First-principles data

m-HfO2, boron interstitial (B_i), in the lowest form on its migration path
functional: r²SCAN
remark: a rival form or path lies close; not checked against measurements
lowest diagonal component of the elastic dipole tensor in its principal axes, for charge state +3 and a Fermi level at the valence band edge (positive if it swells the crystal): -3.5 eV
elastic dipole tensor, middle principal component, q = +3, E_F at VBM, positive if the defect expands the lattice: 14.0 eV
maximum principal elastic dipole, charge +3, E_F − E_VBM = 0 (positive for expansion): 17.8 eV

4H-SiC, nitrogen–vacancy defect pair (NC–VSi), in its lowest form at each charge
functional: r²SCAN
remark: not checked against measurements
lowest diagonal component of the elastic dipole tensor in its principal axes, for charge state -1 and a Fermi level at the valence band edge (positive if it swells the crystal): -3.8 eV
elastic dipole tensor, middle principal component, q = -1, E_F at VBM, positive if the defect expands the lattice: -1.0 eV
maximum principal elastic dipole, charge -1, E_F − E_VBM = 0 (positive for expansion): 5.2 eV